When WSe2 (2H polytype, P63/mmc) containing 6.7×10²⁰ Ru atoms per cm³ on 4.17% of its W lattice sites (bulk layered crystal, periodic array of neutral dopants, at the undoped r2SCAN+rVV10 lattice, site symmetry mm2, no spin-orbit coupling) is calculated with LAK on r2SCAN+rVV10 geometries (remark: not checked against measurements; another form is close in energy, and other methods may prefer it), the calculated mean energy of the lowest dopant-induced gap band relative to the valence-band maximum is 0.50 eV, the calculated bottom of the lowest-lying impurity band within the bandgap, relative to the VBM is 0.42 eV, the calculated upper edge of the lowest impurity band in the forbidden gap relative to the valence-band top is 0.54 eV, the occupation of the lowest dopant-induced band in the gap is 100 %, the percentage of the lowest impurity band in the gap residing on Ru is 19 % and the share on Ru's neighbours of the lowest impurity band in the gap is 11 %.